First-principles data

Crystal; Space group; System; Functional; Result
SnNb₂CCl₂; P3̄m1; wavelength: 633, thickness: 10; DFT (PBEsol); "chroma C* 3; share of sunlight that a flat surface absorbs 38 %; transmittance of daylight through a film 10 nm thick 41 %; width of the hyperbolic range of photon energy 0.62 eV; contrast of the reflectance between polarisations at 633 nm 29 points"
BaPtSn; P6̄m2; wavelength: 532, thickness: 10; DFT (PBEsol); "chroma C* 15; share of sunlight that a flat surface absorbs 44 %; transmittance of daylight through a film 10 nm thick 54 %; width of the hyperbolic range of photon energy 0.00 eV; contrast of the reflectance between polarisations at 532 nm 33 points"
SrTl₂In₂; I4/mmm; wavelength: 300, thickness: 10; DFT (PBEsol); "chroma C* 3; share of sunlight that a flat surface absorbs 31 %; transmittance of daylight through a film 10 nm thick 17 %; width of the hyperbolic range of photon energy 0.00 eV; contrast of the reflectance between polarisations at 300 nm 7 points"
CaPdGe3; I4mm; wavelength: 633, thickness: 10; DFT (PBEsol); "chroma C* 7; share of sunlight that a flat surface absorbs 38 %; transmittance of daylight through a film 10 nm thick 21 %; width of the hyperbolic range of photon energy 0.00 eV; contrast of the reflectance between polarisations at 633 nm 4 points"
CdSn5P4; I4/m; wavelength: 532, thickness: 10; DFT (PBEsol); "chroma C* 1; share of sunlight that a flat surface absorbs 26 %; transmittance of daylight through a film 10 nm thick 10 %; width of the hyperbolic range of photon energy 0.00 eV; contrast of the reflectance between polarisations at 532 nm 1 points"
PtGaSi; F4̄3m; wavelength: 633, thickness: 10; DFT (PBEsol); "chroma C* 6; share of sunlight that a flat surface absorbs 35 %; transmittance of daylight through a film 10 nm thick 36 %; width of the hyperbolic range of photon energy 0.00 eV; contrast of the reflectance between polarisations at 633 nm 0 points; mean absorption of a small sphere in water from 400 to 700 nm 21.9 μm² per μm³"
MgAuIn; F4̄3m; wavelength: 633, thickness: 10; DFT (PBE); "chroma C* 24; share of sunlight that a flat surface absorbs 24 %; transmittance of daylight through a film 10 nm thick 50 %; width of the hyperbolic range of photon energy 0.00 eV; contrast of the reflectance between polarisations at 633 nm 0 points"
Rh₃S₈; R3̄; -; DFT (r2SCAN); "chroma C* 4; lightness L* 71; redness a* 4; yellowness b* 0.00; share of sunlight that a flat surface absorbs 59 %; transmittance of daylight through a film 200 nm thick 0.0 %"
half-Heusler MgNiSb; -; wavelength: 633, thickness: 200; DFT (PBEsol); "chroma C* 31; share of sunlight that a flat surface absorbs 45 %; transmittance of daylight through a film 200 nm thick 3 %; width of the hyperbolic range of photon energy 0.00 eV; contrast of the reflectance between polarisations at 633 nm 0 points"
Sc₃CuC₄; Immm; wavelength: 633, thickness: 10; DFT (PBE); "chroma C* 8; share of sunlight that a flat surface absorbs 53 %; share of daylight that a film 10 nm thick passes 43 %; width of the hyperbolic range of photon energy 0.00 eV"
HgCd; P6/mmm; wavelength: 633, thickness: 10; DFT (r2SCAN); "chroma C* 7; share of sunlight that a flat surface absorbs 21 %; share of daylight that a film 10 nm thick passes 17 %; width of the hyperbolic range of photon energy 0.23 eV"
CsZr₂Te₆; Immm; wavelength: 633, thickness: 10; DFT (r2SCAN); "chroma C* 2; share of sunlight that a flat surface absorbs 60 %; share of daylight that a film 10 nm thick passes 54 %; width of the hyperbolic range of photon energy 1.16 eV"
LuIrSi; Pnma; wavelength: 633, thickness: 10; DFT (PBE); "chroma C* 4; share of sunlight that a flat surface absorbs 52 %; transmittance of daylight through a film 10 nm thick 26 %; width of the hyperbolic range of photon energy 0.00 eV; contrast of the reflectance between polarisations at 633 nm 3 points"
BaMg₂Pt₂; I4/mmm; wavelength: 633, thickness: 10; DFT (PBE); "chroma C* 2; share of sunlight that a flat surface absorbs 43 %; share of daylight that a film 10 nm thick passes 33 %; width of the hyperbolic range of photon energy 0.00 eV"
Mg₅HfAl₂B₄; P6̄m2; wavelength: 532, thickness: 10; DFT (PBEsol); "chroma C* 8; share of sunlight that a flat surface absorbs 21 %; share of daylight that a film 10 nm thick passes 26 %; width of the hyperbolic range of photon energy 0.00 eV"
Li₃Hg; P6₃/mmc; wavelength: 300, thickness: 10; DFT (PBE); "chroma C* 2; share of sunlight that a flat surface absorbs 14 %; share of daylight that a film 10 nm thick passes 46 %; width of the hyperbolic range of photon energy 0.00 eV"
CaAuIn; F-43m; wavelength: 633, thickness: 10; DFT (PBE); "chroma C* 13; share of sunlight that a flat surface absorbs 38 %; share of daylight that a film 10 nm thick passes 44 %; width of the hyperbolic range of photon energy 0.00 eV"
RuIrP; F4̄3m; wavelength: 450, thickness: 10; DFT (PBEsol); "chroma C* 15; share of sunlight that a flat surface absorbs 28 %; transmittance of daylight through a film 10 nm thick 45 %; width of the hyperbolic range of photon energy 0.00 eV; contrast of the reflectance between polarisations at 450 nm 0 points"
PdAu₂Cd; P4/mmm; wavelength: 633, thickness: 10; DFT (r2SCAN); "chroma C* 9; share of sunlight that a flat surface absorbs 32 %; transmittance of daylight through a film 10 nm thick 31 %; width of the hyperbolic range of photon energy 0.00 eV; contrast of the reflectance between polarisations at 633 nm 1 points; mean absorption of a small sphere in water from 400 to 700 nm 20.3 μm² per μm³"
Hf₂HgB₂Te; P3m1; wavelength: 1064, thickness: 10; DFT (r2SCAN); "chroma C* 5; share of sunlight that a flat surface absorbs 46 %; transmittance of daylight through a film 10 nm thick 26 %; width of the hyperbolic range of photon energy 0.00 eV; contrast of the reflectance between polarisations at 1064 nm 25 points"
ZnC₂; P3̄m1; wavelength: 633, thickness: 10; DFT (r2SCAN); "chroma C* 20; share of sunlight that a flat surface absorbs 52 %; transmittance of daylight through a film 10 nm thick 57 %; width of the hyperbolic range of photon energy 1.35 eV; contrast of the reflectance between polarisations at 633 nm 14 points"
YRuAsO; P4/nmm; wavelength: 633, thickness: 10; DFT (r2SCAN); "chroma C* 8; share of sunlight that a flat surface absorbs 60 %; share of daylight that a film 10 nm thick passes 25 %; width of the hyperbolic range of photon energy 0.35 eV"